r²SCAN gives CoV [Pm-3m] a calculated Eg of 0.00 eV.
r2SCAN+rVV10 gives V2TaZrSe6 [P1] a calculated Eg of 0.11 eV.
r2SCAN+U gives NiSr3O5 [C2/m] a calculated Eg of 1.05 eV.
r2SCAN+rVV10 gives Re3Se4F [C2/m] a calculated Eg of 1.57 eV.
HSE gives CaMg15Si8 [R3m] a calculated Eg of 0.41 eV.
DD-RSH-CAM with spin-orbit coupling predicts that SrCO3 [Cmcm] has a calculated Eg of 8.79 eV.
r2SCAN+U predicts that VRu2O4F2 [Pc] has a calculated Eg of 0.00 eV.
r²SCAN gives AlSi4C4N [P3m1] a calculated Eg of 1.90 eV.
r²SCAN predicts that Sn2NbTi [R-3m] has a calculated Eg of 0.00 eV.
r²SCAN predicts that Fe4TbSi2 [Pnnm] (spin polarization neglected) (remark: 4f levels left out) has a calculated Eg of 0.00 eV.
HSE06+D3 gives VSe [P63/mmc] a calculated Eg of 2.56 eV.
r²SCAN predicts that Ca3IrO5 [P-1] has a calculated Eg of 0.08 eV.